Q: What does r²SCAN give for O₄ScTa (100) (I-4m2) (5.9-Å-thick slab)?
A: The E_vac − E_CBM is 3.9 eV.